Computed values

At the GGA-PBEsol level, the (100) facet of Sc₂InGa₂N₅ (No. 12) (thickness t = 10.4 Å) shows a calculated band gap Eg of 0.48 eV. At the vdW-DF3-opt1 level, the (110) surface of BaZn (Pm-3m) (16.9 Å film) shows a calculated band gap Eg of 0.00 eV. At the HSE level, the (100) facet of SrCa₂Zn₂ (No. 139) (thickness t = 9.8 Å) shows a calculated band gap Eg of 0.00 eV. At the r2SCAN+SOC level, the (100) facet of Pt₂CuZn (No. 139) (thickness t = 5.9 Å) shows a calculated band gap Eg of 0.00 eV. According to HSE03, B3 BeSe has a calculated band gap Eg of 3.32 eV. Experimentally, it has a band gap of 4.3 eV (adamantine, 300 K). According to r²SCAN, the (110) facet of BaScAgS₂Se (No. 63) (thickness t = 3.8 Å) has a calculated band gap Eg of 1.30 eV. According to HSE, the (101) facet of ordered Ba₀.₅Ca₀.₅ (No. 129) (thickness t = 8.3 Å) has a calculated band gap Eg of 0.00 eV. According to LDA (VWN), YRhZn4 (F-43m) has a calculated band gap Eg of 0.36 eV. According to r²SCAN, the (110) facet of Co₄Pt₅Zn (No. 123) (thickness t = 7.6 Å) has a calculated band gap Eg of 0.00 eV. At the sX-LDA level, InSb₅Se₄Te₅ (No. 8) shows a calculated band gap Eg of 0.40 eV. At the GGA-PBEsol level, HfNbNiGe₂ (No. 12) shows a calculated band gap Eg of 0.00 eV. At the HSE level, ordered Ta₀.₂₅Nb₀.₇₅Au₂ (No. 71) shows a calculated band gap Eg of 0.00 eV.